Task: estimate the LDA result for Al₈N₄P₂SbAs (Pm, monoclinic).
Answer: density of states N(E) averaged over approximately EF ± 0.4 eV 0.187 states/eV per atom

Q: What does r2SCAN+rVV10 give for Al₃Ga₂AgLi₃ (P6̄2m, hexagonal)?
A: The density of states N(E) averaged over approximately EF ± 0.4 eV is 0.263 states/eV per atom.

Task: estimate the r2SCAN result for Ga₇Ni₃ (Im3̄m, cubic).
Answer: density of states N(E) averaged over approximately EF ± 0.4 eV 0.247 states/eV per atom

Q: What does r2SCAN+SOC give for a neutral strontium vacancy in Ga₃Pd₂Sr (P6/mmm, hexagonal) (cell size N_atoms = 36)?
A: The density of states N(E) averaged over approximately EF ± 0.4 eV is 0.465 states/eV per atom.